CaAl2O4 (P21/m), substitutional Pb on the Al site (site 1 of 2), 1 out of 8 by revTPSS -> total spin moment per cell 0.989 μB, maximum atom-resolved spin moment 0.215 μB
AlInCu (Ima2) by LDA -> mean density of states in a window of roughly ±0.4 eV centred on E_F 0.353 states/eV per atom
ZnSe (R3m), neutral Se vacancy (site 2 of 4), 32-atom cell, Se-rich by HSE06 (remark: doubtful: it includes the strain energy of another functional's geometry) -> formation energy E_f 3.81 eV
In2Al3P5 (R3m), (11-20) surface, 4.0 Å film by HSEsol -> calculated band gap E_g 2.79 eV